Compound & Symmetry & Case & Method & Electron affinity (EA) [eV] \\
\hline
Y2IrO6 & P21/c & (10-2) surface, ending in O over O and Y, from the bulk band edges & r2SCAN & 5.77 \\
orthorhombic O$_5$SiZn$_2$ & Imm2, No. 44 & (110) facet, top layer a half layer of O, then ZnO, from the bulk band edges & HSE06 & 3.29 \\
rhombohedral NiO$_2$Zn & R$\bar{3}$m, No. 166 & (10$\bar{1}$4) facet, top layer NiO2Zn, then NiO2Zn, from the bulk band edges & HSE06 & 2.32 \\
Zn4P6N12Te & I-43m & (211) surface, ending in half a plane of N over 2 P, from the bulk band edges & r2SCAN & 2.03 \\